Simulation summary

orthorhombic Ni₂GeSi (Pmn2₁), uniaxial strain ε = +1% along [100] | DFT (PBE) | longest distance from Ge to its first shell of neighbours: 2.784 Å | mean transverse strain: -0.369 %
monoclinic Pt₂PdNiGe₄ (Pm), at a pressure of 1.5 GPa | DFT (PBE) | longest distance from Ge to its first shell of neighbours: 2.924 Å | change in volume: -1.074 %
monoclinic Ni₈GeSi₇ (Pm), (100) biaxial strain, ε = -2% | DFT (PBEsol) | longest distance from Ge to its first shell of neighbours: 2.652 Å | strain normal to the (100) plane: 2.045 %
orthorhombic Ge₃Si₃C₂ (Pmm2), (001) biaxial strain, ε = +1.2% | DFT (PBEsol) | longest distance from Ge to its first shell of neighbours: 2.404 Å | strain normal to the (001) plane: -1.051 %
orthorhombic Sn₅Ge (F222), (001) biaxial strain, ε = -2% | DFT (PBEsol) | longest distance from Ge to its first shell of neighbours: 3.052 Å | strain normal to the (001) plane: 1.699 %
orthorhombic SnSi₃Ge₄ (Amm2), at a pressure of 3 GPa | DFT (PBE) | longest distance from Ge to its first shell of neighbours: 2.576 Å | change in volume: -4.181 %
Hg4GeS6 (Cc), +0.75% biaxial strain in the (001) plane | DFT (PBE) | longest distance from Ge to its first shell of neighbours: 2.254 Å | strain normal to the (001) plane: -0.554 %
orthorhombic Pt₄GeSi₃ (Pmn2₁), (010) biaxial strain, ε = +3.6% | DFT (PBEsol) | longest distance from Ge to its first shell of neighbours: 2.994 Å | strain normal to the (010) plane: -3.479 %
orthorhombic PdPt₅Ge₃ (Amm2) | DFT (PBEsol) | longest distance from Ge to its first shell of neighbours: 2.773 Å
monoclinic HfTi₃Si₂Ge₂ (Pm), (001) biaxial strain, ε = -2.25% | r2SCAN meta-GGA | longest distance from Ge to its first shell of neighbours: 2.991 Å | strain normal to the (001) plane: 2.139 %
Ge3Si3N8 (Imm2), -1.5% uniaxial strain along [100] | DFT (PBE) | longest distance from Ge to its first shell of neighbours: 2.022 Å | mean transverse strain: 0.255 %
orthorhombic TiGeO₄ (Pmmm), uniaxial strain ε = +1% along [100] | DFT (PBE) | longest distance from Ge to its first shell of neighbours: 1.983 Å | mean transverse strain: -0.347 %
MgGeO2 (Amm2) | DFT (PBEsol) | longest distance from Ge to its first shell of neighbours: 2.172 Å
monoclinic SnSi₃C₂Ge₂ (Cm), (010) biaxial strain, ε = +0.5% | DFT (PBE) | longest distance from Ge to its first shell of neighbours: 3.052 Å | strain normal to the (010) plane: -0.147 %
monoclinic Ge₂SiN₄ (P2₁/m), (001) biaxial strain, ε = +2.4% | DFT-LDA | longest distance from Ge to its first shell of neighbours: 1.860 Å | strain normal to the (001) plane: -1.885 %
orthorhombic Mg₆SiSnGe (Imm2) | DFT (PBE) | longest distance from Ge to its first shell of neighbours: 2.813 Å
monoclinic GePb₅C₅Sn (Cm), (001) biaxial strain, ε = +3% | DFT (PBEsol) | longest distance from Ge to its first shell of neighbours: 2.666 Å | strain normal to the (001) plane: -1.388 %
monoclinic Ti₄Si₃Ge (P2/m), uniaxial strain ε = -1.6% along [001] | DFT (PBEsol) | longest distance from Ge to its first shell of neighbours: 2.960 Å | mean transverse strain: 0.625 %
SiGe5N8 (Pm), +2% biaxial strain in the (001) plane | DFT (PBE) | longest distance from Ge to its first shell of neighbours: 1.907 Å | strain normal to the (001) plane: -1.620 %
orthorhombic GeSi₃O₈ (Cmmm), (010) biaxial strain, ε = +3% | DFT (PBE) | longest distance from Ge to its first shell of neighbours: 1.920 Å | strain normal to the (010) plane: -0.790 %
PbGeCSi (Pm), +0.5% biaxial strain in the (001) plane | DFT (PBEsol) | longest distance from Ge to its first shell of neighbours: 2.499 Å | strain normal to the (001) plane: -0.154 %
monoclinic GeSi₂N₄ (Pm), (010) biaxial strain, ε = -2.25% | DFT (PBE) | longest distance from Ge to its first shell of neighbours: 1.838 Å | strain normal to the (010) plane: 1.034 %
monoclinic Si₂GeO₆ (C2), (001) biaxial strain, ε = -3% | DFT (PBEsol) | longest distance from Ge to its first shell of neighbours: 1.760 Å | strain normal to the (001) plane: 1.149 %
Pd2GeBi (Cm), -1% uniaxial strain along [100] | DFT (PBE) | longest distance from Ge to its first shell of neighbours: 2.978 Å | mean transverse strain: 0.421 %
monoclinic Pt₃NiGeSi₃ (Pm), at a pressure of 16 GPa | DFT (PBE) | longest distance from Ge to its first shell of neighbours: 2.693 Å | change in volume: -7.693 %
monoclinic WGeSi (C2/m), (010) biaxial strain, ε = -1.2% | r2SCAN meta-GGA | longest distance from Ge to its first shell of neighbours: 2.734 Å | strain normal to the (010) plane: 0.643 %
monoclinic Si₆Ge₃CSn₂ (Cm), (001) biaxial strain, ε = -0.75% | r2SCAN meta-GGA | longest distance from Ge to its first shell of neighbours: 2.419 Å | strain normal to the (001) plane: 0.380 %
monoclinic SnGeSi₂O₈ (P2/m), (001) biaxial strain, ε = +1.2% | DFT (PBE) | longest distance from Ge to its first shell of neighbours: 1.949 Å | strain normal to the (001) plane: -1.227 %
orthorhombic Ge₃Si₅ (Amm2), (001) biaxial strain, ε = +3% | r2SCAN meta-GGA | longest distance from Ge to its first shell of neighbours: 2.438 Å | strain normal to the (001) plane: -2.172 %
CoNiGeSi (Pm), +2% uniaxial strain along [001] | DFT (PBEsol) | longest distance from Ge to its first shell of neighbours: 2.623 Å | mean transverse strain: -0.740 %
monoclinic GST-225 (Cm), uniaxial strain ε = -1.2% along [010] | DFT (PBEsol) | longest distance from Ge to its first shell of neighbours: 3.199 Å | mean transverse strain: 0.069 %
monoclinic SiGe (Cm), at a pressure of 1.5 GPa | DFT (PBEsol) | longest distance from Ge to its first shell of neighbours: 2.444 Å | change in volume: -1.744 %